compound & space group & case & theory & remark & surface energy per unit area [J/m2] & measured \\
\hline
rocksalt hafnium carbide & - & (110) face, t_film = 4.9 Å & DFT-PBE & doubtful: it includes the strain energy of another functional's geometry & 3.93 & HfC (phase not stated): mean surface energy 1.825 J/m² (1773 K, multiphase equilibrium) \\
Re₂C & P6₃/mmc & (101̄0) face, t_film = 5.0 Å & DFT-r2SCAN & - & 3.29 & - \\